Y2Cu2Ga (space group Immm) by PBEsol -> Debye temperature (elastic) 280.1 K
Hf2CoSi2 (space group C2/m) by PBEsol -> Debye temperature (elastic) 421.0 K
MgScNi (space group Cmcm) by PBEsol -> Debye temperature (elastic) 337.1 K
CsCrTe₂ (space group C2/m) by PBEsol -> Debye temperature (elastic) 198.9 K
Fe3Pt5Co2 (space group P2/m) by EAM (force field) -> Debye temperature (elastic) 276.9 K
double perovskite La₂CoPtO₆ by r2SCAN -> Debye temperature (elastic) 354.2 K
Ra2AuO3 (space group Immm) by PBEsol -> Debye temperature (elastic) 228.3 K
VB (space group Pnma) by r2SCAN -> Debye temperature (elastic) 1044 K
Pb₄Sn₄Se₂Te₅S (space group C2/m) by PET-OMAD-S (machine-learned potential) -> Debye temperature (elastic) 191.5 K
AcLaTl₂Te₂Se₂ (space group P2/m) by HSE06 -> Debye temperature (elastic) 160.3 K
GaNbO₄ (space group Pnc2) by PBEsol -> Debye temperature (elastic) 520.0 K
ScTe₂ (space group Immm) by PBEsol -> Debye temperature (elastic) 255.3 K
K₄Ag₂SbBi (space group Amm2) by SevenNet-l3i5 (machine-learned potential) -> Debye temperature (elastic) 131.7 K
Cu₂GeSe₃ (space group Cmc2₁) by MACE-MPA-0 (machine-learned potential) -> Debye temperature (elastic) 228.9 K; vs experimental value: Cu2GeSe3 (Imm2): Debye temperature 168 K
NbWNi₂Ge₂ (space group Pmn2₁) by SevenNet-0 (machine-learned potential) -> Debye temperature (elastic) 256.5 K
BaSnRhGe₂ (space group Fmm2) by PBEsol -> Debye temperature (elastic) 273.2 K
Al₂SiTe (space group I-42d) by PBEsol -> Debye temperature (elastic) 330.6 K
Sc₂Zr₂N₃ (space group C2/m) by PBEsol -> Debye temperature (elastic) 632.5 K
TiAlNb₂C₄ (space group C2/m) by PBEsol -> Debye temperature (elastic) 824.9 K
HfCoAl₂ (space group Cmcm) by PBEsol -> Debye temperature (elastic) 417.9 K
Nb₂Ni₂GeSi (space group Pmc2₁) by PBEsol -> Debye temperature (elastic) 467.4 K
YZr₂Zn (space group P4mm) by PBEsol -> Debye temperature (elastic) 276.1 K
Si₂GeO₆ (space group Cm) by PBEsol -> Debye temperature (elastic) 828.4 K
Cu₂Ni₅ (space group C2/m) by EAM (force field) -> Debye temperature (elastic) 447.1 K
Ti₂CPb (space group C2/m) by HSE06 -> Debye temperature (elastic) 344.8 K
Y₄BSe₂S (space group Cmmm) by PET-OMat-S (machine-learned potential) -> Debye temperature (elastic) 362.1 K
Hf₂VN₂ (space group C2/m) by SevenNet-0 (machine-learned potential) -> Debye temperature (elastic) 343.0 K
Pt5Zn2Al (space group Pbam) by PBEsol -> Debye temperature (elastic) 282.4 K
BaSbP2 (space group C2/m) by MACE-MPA-0 (machine-learned potential) -> Debye temperature (elastic) 198.5 K
TaTiNb₅V₅ (space group P2/m) by PET-OMAD-S (machine-learned potential) -> Debye temperature (elastic) 219.3 K
Fe4Cu2Al3Ga3 (space group I4/mmm) by SevenNet-0 (machine-learned potential) (remark: doubtful: it relaxed to a cell whose proportions differ from the given one's by over 8%) -> Debye temperature (elastic) 317.1 K
Ti2NiPd (space group Cmmm) by PBEsol -> Debye temperature (elastic) 363.1 K